An O atom (bonded to 3 Ga; 3.46 Å from the defect) at interstitial H (charge +1; as a hydroxyl; nearest metals Ga at 2.3 Å, Zn at 2.3 Å, Ga at 2.4 Å, Ga at 2.6 Å and Zn at 2.8 Å) in a-Ga-Zn-O (cation ratio Ga:Zn = 1:1) was studied in DFT-r2SCAN (remark: not checked against measurements; a learned potential made the glass; without the cell's charged background, about 0.2 eV higher per unit of positive charge; with the core hole its sign may differ), where its O 1s binding energy shift in the initial-state approximation, relative to the O mean in the pristine film equals 1.05 eV and its O 1s binding energy shift without final-state effects, relative to the same atom in the absence of the defect equals 0.18 eV.
An O atom (of a hydroxyl; neighbours Ga at 1.87 Å (which has 4 O), In at 2.24 Å (6 O); H at 1.019 Å; 1.02 Å from the defect) at interstitial H (charge -1; as a hydroxyl; nearest metals Ga at 2.2 Å, Zn at 2.4 Å, In at 2.7 Å, Ga at 2.8 Å and Zn at 2.9 Å) in amorphous InGaZnO4 of low density (5.53 g/cm³) was studied in DFT-r2SCAN (remark: not checked against measurements; a learned potential made the glass; metals trap two of the electrons, and in HSE06 such forms are almost never as stable as charge +1; includes a lasting rearrangement of the glass; without the cell's charged background, about 0.2 eV higher per unit of positive charge; with the core hole its sign may differ), where its O 1s binding energy shift in the initial-state approximation, relative to the O mean in the pristine film equals 0.66 eV and its O 1s binding energy shift without final-state effects, relative to the same atom in the absence of the defect equals -0.21 eV.
Within DFT-r2SCAN, an O atom (bonded to 2 Ga; 3.77 Å from the defect) at an O vacancy holding one H (charge +1; as H on metal; the missing O was bonded to 2 Ga and 1 Zn; nearest metals Ga at 1.8 Å, Zn at 2.3 Å, Ga at 2.3 Å, Zn at 3.1 Å and Ga at 3.1 Å) in amorphous In-Ga-Zn oxide (In:Ga:Zn = 1:3:6) (remark: not checked against measurements; a learned potential made the glass; without the cell's charged background, about 0.2 eV higher per unit of positive charge; with the core hole its sign may differ) is found to have an O 1s binding energy shift in the initial-state approximation, relative to the O mean in the pristine film of -0.36 eV and an O 1s binding energy shift without final-state effects, relative to the same atom in the absence of the defect of 0.33 eV.
Within DFT-r2SCAN, an O atom (bonded to 1 In and 3 Zn; to 1 In and 4 Zn without the defect; 3.70 Å from the defect) at an O vacancy (charge +2; the missing O was bonded to 2 In and 2 Zn; nearest metals In at 2.2 Å, Zn at 2.5 Å, Zn at 2.5 Å, In at 2.7 Å and In at 3.2 Å) in a-In-Zn-O (cation ratio In:Zn = 1:3) (remark: not checked against measurements; a learned potential made the glass; without the cell's charged background, about 0.2 eV higher per unit of positive charge; with the core hole its sign may differ) is found to have an O 1s binding energy shift in the initial-state approximation, relative to the O mean in the pristine film of 0.01 eV and an O 1s binding energy shift without final-state effects, relative to the same atom in the absence of the defect of 0.15 eV.
Within DFT-r2SCAN, an O atom (bonded to 1 In and 3 Zn; 2.60 Å from the defect) at an O vacancy holding one H (charge +1; as H on metal; the missing O was bonded to 1 In and 3 Zn; nearest metals Zn at 1.8 Å, In at 2.1 Å, Zn at 2.4 Å, Zn at 2.4 Å and In at 3.6 Å) in amorphous In-Ga-Zn oxide (In:Ga:Zn = 5:1:6) (remark: not checked against measurements; a learned potential made the glass; without the cell's charged background, about 0.2 eV higher per unit of positive charge; with the core hole its sign may differ) is found to have an O 1s binding energy shift in the initial-state approximation, relative to the O mean in the pristine film of 0.23 eV and an O 1s binding energy shift without final-state effects, relative to the same atom in the absence of the defect of 0.28 eV.
Within DFT-r2SCAN, an O atom (bonded to 1 In, 1 Ga and 2 Zn; 2.83 Å from the defect) at interstitial H (charge +1; as a hydroxyl; nearest metals Zn at 2.3 Å, Zn at 2.3 Å, Zn at 2.5 Å, In at 2.6 Å and In at 2.7 Å) in amorphous In-Ga-Zn-O (In:Ga:Zn = 3:1:2) (remark: not checked against measurements; a learned potential made the glass; without the cell's charged background, about 0.2 eV higher per unit of positive charge; with the core hole its sign may differ) is found to have an O 1s binding energy shift in the initial-state approximation, relative to the O mean in the pristine film of -0.35 eV and an O 1s binding energy shift without final-state effects, relative to the same atom in the absence of the defect of -0.24 eV.
Within DFT-r2SCAN, an O atom (bonded to 3 In and 1 Zn; 2.68 Å from the defect) at an O vacancy holding two H (charge 0; as two H on metals; the missing O was bonded to 4 In and 1 Zn; nearest metals Zn at 1.7 Å, In at 2.4 Å, In at 2.6 Å, In at 2.7 Å and In at 2.7 Å) in a-In-Zn-O (cation ratio In:Zn = 5:1) (remark: not checked against measurements; a learned potential made the glass; with the core hole its sign may differ) is found to have an O 1s binding energy shift in the initial-state approximation, relative to the O mean in the pristine film of 0.18 eV and an O 1s binding energy shift without final-state effects, relative to the same atom in the absence of the defect of 0.28 eV.
Within DFT-r2SCAN, an O atom (bonded to 2 In and 2 Zn; 3.54 Å from the defect) at an O vacancy holding one H (charge -1; as H on metal; the missing O was bonded to 2 In, 1 Ga and 1 Zn; nearest metals In at 1.8 Å, In at 1.9 Å, In at 2.7 Å, In at 3.3 Å and Ga at 3.6 Å) in amorphous In-Ga-Zn oxide (In:Ga:Zn = 5:1:3) (remark: not checked against measurements; a learned potential made the glass; it may ionize in a larger cell; metals trap two of the electrons, and in HSE06 such forms are almost never as stable as charge +1; without the cell's charged background, about 0.2 eV higher per unit of positive charge; with the core hole its sign may differ) is found to have an O 1s binding energy shift in the initial-state approximation, relative to the O mean in the pristine film of 0.39 eV and an O 1s binding energy shift without final-state effects, relative to the same atom in the absence of the defect of 0.06 eV.
Within DFT-r2SCAN, an O atom (bonded to 1 In and 2 Ga; 3.83 Å from the defect) at interstitial H (charge +1; as a hydroxyl; nearest metals Ga at 2.3 Å, Ga at 2.5 Å, Zn at 2.6 Å, In at 2.7 Å and Zn at 3.2 Å) in amorphous In-Ga-Zn-O (In:Ga:Zn = 2:2:1) (remark: not checked against measurements; a learned potential made the glass; without the cell's charged background, about 0.2 eV higher per unit of positive charge; with the core hole its sign may differ) is found to have an O 1s binding energy shift in the initial-state approximation, relative to the O mean in the pristine film of 0.47 eV and an O 1s binding energy shift without final-state effects, relative to the same atom in the absence of the defect of 0.15 eV.
Within DFT-r2SCAN, an O atom (bonded to 3 Ga; to 1 In and 3 Ga without the defect; 3.00 Å from the defect) at an O vacancy holding one H (charge -1; as H on metal; the missing O was bonded to 3 Ga; nearest metals Ga at 1.8 Å, Ga at 1.9 Å, Ga at 2.2 Å, Ga at 3.3 Å and Ga at 3.9 Å) in a-In-Ga-O (cation ratio In:Ga = 1:5) (remark: not checked against measurements; a learned potential made the glass; metals trap two of the electrons, and in HSE06 such forms are almost never as stable as charge +1; without the cell's charged background, about 0.2 eV higher per unit of positive charge; with the core hole its sign may differ) is found to have an O 1s binding energy shift in the initial-state approximation, relative to the O mean in the pristine film of -0.69 eV and an O 1s binding energy shift without final-state effects, relative to the same atom in the absence of the defect of -0.34 eV.
An O atom (bonded to 1 In, 1 Ga and 1 Zn; 3.29 Å from the defect) at an O vacancy (charge +2; the missing O was bonded to 1 Ga and 2 Zn; nearest metals Zn at 1.9 Å, Zn at 2.1 Å, Ga at 2.6 Å, Ga at 3.1 Å and Zn at 3.2 Å) in amorphous In-Ga-Zn-O (In:Ga:Zn = 1:1:2) was studied in DFT-r2SCAN (remark: not checked against measurements; a learned potential made the glass; without the cell's charged background, about 0.2 eV higher per unit of positive charge; with the core hole its sign may differ), where its O 1s binding energy shift in the initial-state approximation, relative to the O mean in the pristine film equals 0.20 eV and its O 1s binding energy shift without final-state effects, relative to the same atom in the absence of the defect equals 0.24 eV.
An O atom (neighbours Ga at 1.83 Å (which has 4 O), Ga at 1.87 Å (4 O), In at 2.30 Å (6 O)) in amorphous In-Ga-Zn-O (In:Ga:Zn = 1:3:2) (non-defective cell, melt-quench realization 3) was studied in DFT-r2SCAN (remark: not checked against measurements; a learned potential made the glass), where its O 1s binding energy shift in the initial-state approximation, relative to the O mean in the pristine film equals 0.00 eV.
Within DFT-r2SCAN, an O atom (bonded to 3 In and 1 Ga; 3.86 Å from the defect) at interstitial H (charge -1; as H on metal; nearest metals In at 1.8 Å, In at 2.2 Å, Zn at 2.4 Å, In at 2.5 Å and In at 3.1 Å) in amorphous In-Ga-Zn-O (In:Ga:Zn = 4:2:3) (remark: not checked against measurements; a learned potential made the glass; usually not the lowest form at this charge; without the cell's charged background, about 0.2 eV higher per unit of positive charge; with the core hole its sign may differ) is found to have an O 1s binding energy shift in the initial-state approximation, relative to the O mean in the pristine film of 0.36 eV and an O 1s binding energy shift without final-state effects, relative to the same atom in the absence of the defect of 0.17 eV.
Within DFT-r2SCAN, an O atom (bonded to 2 In and 2 Zn; 3.73 Å from the defect) at interstitial H (charge -1; as a hydroxyl; nearest metals In at 2.7 Å, In at 2.8 Å, In at 2.9 Å, Ga at 2.9 Å and Zn at 3.1 Å) in amorphous In-Ga-Zn-O (In:Ga:Zn = 3:1:1) (remark: not checked against measurements; a learned potential made the glass; it may ionize in a larger cell; metals trap two of the electrons, and in HSE06 such forms are almost never as stable as charge +1; includes a lasting rearrangement of the glass; without the cell's charged background, about 0.2 eV higher per unit of positive charge; with the core hole its sign may differ) is found to have an O 1s binding energy shift in the initial-state approximation, relative to the O mean in the pristine film of -0.38 eV and an O 1s binding energy shift without final-state effects, relative to the same atom in the absence of the defect of 0.09 eV.
Within DFT-r2SCAN, an O atom (bonded to 2 In and 2 Zn; 3.23 Å from the defect) at an O vacancy (charge 0; the missing O was bonded to 3 In and 1 Zn; nearest metals Zn at 1.8 Å, In at 2.0 Å, In at 2.5 Å, In at 2.7 Å and Zn at 2.8 Å) in a-In-Zn-O (cation ratio In:Zn = 1:1) (remark: not checked against measurements; a learned potential made the glass; with the core hole its sign may differ) is found to have an O 1s binding energy shift in the initial-state approximation, relative to the O mean in the pristine film of 0.06 eV and an O 1s binding energy shift without final-state effects, relative to the same atom in the absence of the defect of 0.10 eV.
The model's only O atom bonded to one Hf, one In and one Zn in the amorphous InGaZn4O7 in a stack of amorphous HfO2 on an amorphous InGaZn4O7 substrate was studied in PBEsol on HSE06 geometries (remark: atoms' shifts narrowly missed their lab check; one small model of the interface), where its initial-state O 1s core-level shift relative to the mean line inside amorphous InGaZn4O7 equals -0.57 eV.
Within DFT-r2SCAN, an O atom (bonded to 2 In and 2 Ga; 3.59 Å from the defect) at an O vacancy holding one H (charge +1; as H on metal; the missing O was bonded to 3 In and 1 Ga; nearest metals Ga at 1.8 Å, In at 2.3 Å, In at 2.4 Å, In at 2.8 Å and In at 3.7 Å) in a-In-Ga-O (cation ratio In:Ga = 3:1) (remark: not checked against measurements; a learned potential made the glass; without the cell's charged background, about 0.2 eV higher per unit of positive charge; with the core hole its sign may differ) is found to have an O 1s binding energy shift in the initial-state approximation, relative to the O mean in the pristine film of 0.04 eV and an O 1s binding energy shift without final-state effects, relative to the same atom in the absence of the defect of 0.03 eV.
An O atom (bonded to 1 In and 2 Ga; 2.51 Å from the defect) at an O vacancy holding one H (charge +1; as H on metal; the missing O was bonded to 1 In, 1 Ga and 1 Zn; nearest metals Ga at 1.8 Å, In at 2.1 Å, Zn at 2.5 Å, Ga at 2.8 Å and Zn at 3.4 Å) in amorphous In-Ga-Zn-O (In:Ga:Zn = 1:2:1) was studied in DFT-r2SCAN (remark: not checked against measurements; a learned potential made the glass; without the cell's charged background, about 0.2 eV higher per unit of positive charge; with the core hole its sign may differ), where its O 1s binding energy shift in the initial-state approximation, relative to the O mean in the pristine film equals 0.03 eV and its O 1s binding energy shift without final-state effects, relative to the same atom in the absence of the defect equals 0.13 eV.
Within DFT-r2SCAN, an O atom (bonded to 3 Ga; 3.08 Å from the defect) at an O vacancy holding one H (charge -1; as H on metal; the missing O was bonded to 2 Ga and 2 Zn; nearest metals Ga at 1.4 Å, Ga at 1.7 Å, Ga at 2.1 Å, Ga at 3.0 Å and Ga at 3.6 Å) in a-Ga-Zn-O (cation ratio Ga:Zn = 5:1) (remark: not checked against measurements; a learned potential made the glass; metals trap two of the electrons, and in HSE06 such forms are almost never as stable as charge +1; without the cell's charged background, about 0.2 eV higher per unit of positive charge; with the core hole its sign may differ) is found to have an O 1s binding energy shift in the initial-state approximation, relative to the O mean in the pristine film of -0.01 eV and an O 1s binding energy shift without final-state effects, relative to the same atom in the absence of the defect of -0.40 eV.
An O atom (neighbours In at 2.13 Å (which has 5 O), In at 2.15 Å (6 O), In at 2.51 Å (6 O), In at 2.54 Å (6 O); 1.97 Å from the defect) at an O vacancy (charge +2; the missing O was bonded to 4 In; nearest metals In at 2.0 Å, In at 2.4 Å, In at 2.5 Å, In at 2.7 Å and In at 3.2 Å) in In2O3 in the amorphous phase was studied in DFT-r2SCAN (remark: not checked against measurements; a learned potential made the glass; includes a lasting rearrangement of the glass; without the cell's charged background, about 0.2 eV higher per unit of positive charge; with the core hole its sign may differ), where its O 1s binding energy shift in the initial-state approximation, relative to the O mean in the pristine film equals 0.70 eV and its O 1s binding energy shift without final-state effects, relative to the same atom in the absence of the defect equals 0.85 eV.
Within DFT-r2SCAN, an O atom (bonded to 2 In and 1 Ga; 2.65 Å from the defect) at interstitial H (charge +1; as a hydroxyl; nearest metals In at 2.4 Å, In at 2.6 Å, Ga at 2.6 Å, Ga at 2.6 Å and Zn at 2.7 Å) in amorphous In-Ga-Zn-O (In:Ga:Zn = 3:2:1) (remark: not checked against measurements; a learned potential made the glass; without the cell's charged background, about 0.2 eV higher per unit of positive charge; with the core hole its sign may differ) is found to have an O 1s binding energy shift in the initial-state approximation, relative to the O mean in the pristine film of -0.11 eV and an O 1s binding energy shift without final-state effects, relative to the same atom in the absence of the defect of 0.00 eV.
An O atom (neighbours Ga at 1.86 Å (which has 4 O), Zn at 1.95 Å (4 O), Zn at 1.97 Å (4 O), Zn at 2.20 Å (4 O)) in a-Ga-Zn-O (cation ratio Ga:Zn = 1:2) (non-defective cell, melt-quench realization 2) was studied in DFT-r2SCAN (remark: not checked against measurements; a learned potential made the glass), where its O 1s binding energy shift in the initial-state approximation, relative to the O mean in the pristine film equals 0.35 eV.
Within DFT-r2SCAN, an O atom (bonded to 3 In and 1 Zn; 2.65 Å from the defect) at an O vacancy holding two H (charge +2; as one H on metal and a hydroxyl; the missing O was bonded to 3 In and 1 Ga; nearest metals Ga at 1.8 Å, In at 2.3 Å, In at 2.5 Å, In at 2.5 Å and Ga at 3.6 Å) in amorphous In-Ga-Zn-O (In:Ga:Zn = 2:1:2) (remark: not checked against measurements; a learned potential made the glass; without the cell's charged background, about 0.2 eV higher per unit of positive charge; with the core hole its sign may differ) is found to have an O 1s binding energy shift in the initial-state approximation, relative to the O mean in the pristine film of 0.99 eV and an O 1s binding energy shift without final-state effects, relative to the same atom in the absence of the defect of 0.49 eV.
An O atom (bonded to 2 In and 1 Ga; to 3 In and 1 Ga without the defect; 1.75 Å from the defect) at an O vacancy (charge +2; the missing O was bonded to 1 In and 2 Ga; nearest metals Ga at 2.2 Å, In at 2.3 Å, Ga at 2.4 Å, Ga at 3.4 Å and Zn at 3.5 Å) in amorphous In-Ga-Zn-O (In:Ga:Zn = 2:3:1) was studied in DFT-r2SCAN (remark: not checked against measurements; a learned potential made the glass; without the cell's charged background, about 0.2 eV higher per unit of positive charge; with the core hole its sign may differ), where its O 1s binding energy shift in the initial-state approximation, relative to the O mean in the pristine film equals 0.53 eV and its O 1s binding energy shift without final-state effects, relative to the same atom in the absence of the defect equals 0.47 eV.